Simulation summary

compound  space group  case  functional  remark  surface energy [J/m²]  experiment
zinc-blende InP  F-43m  (110) surface, 4.2 Å film  DFT (r2SCAN)  doubtful: it includes the strain energy of another functional's geometry  0.58  surface energy = 0.86 J/m² ((110) face, fracture surface energy)
Ni3Sn2Sb2  C2/m  (001) surface, 10.2 Å film  MACE-MPA-0 (machine-learned potential)  -  0.61  -
ZrHfCN  R3m  (11-20) surface, 8.1 Å thick film  MACE-MPA-0 (machine-learned potential)  -  2.87  -
β-ZnP2  P21/c  (001) surface, 7.4 Å film  PET-MAD-S 1.6 (machine-learned potential)  -  0.87  -
antifluorite Rb2Se  Fm-3m  (110) surface, 11.5 Å film  DFT (r2SCAN)  -  0.24  -
wurtzite BP  -  (10-10) surface, 5.5 Å thick film  DFT (PBEsol)  -  1.63  -
TiHfN2  P4/mmm  (110) surface, 8.8 Å thick film  RPBE  doubtful: it includes the strain energy of another functional's geometry  1.09  -
TiGeSi  F222  (110) surface, 8.5 Å film  DFT (PBE)  -  1.83  -
cubic AlP  -  (110) surface, 9.7 Å thick film  DFT (PBEsol)  doubtful: it includes the strain energy of another functional's geometry  0.99  -
Co3Cu2  C2/m  (001) surface, 7.9 Å film  SevenNet-l3i5 (machine-learned potential)  -  1.95  -
VTiO4  Cmmm  (100) surface, 9.7 Å thick film  DFT (PBEsol)  -  0.74  -
SiO2  Pna2_1  (100) surface, 10.3 Å thick film  DFT (PBE)  -  1.91  SiO2 (amorphous): mean surface energy = 0.259 J/m² (296 K, surface in air, HF solution calorimetry)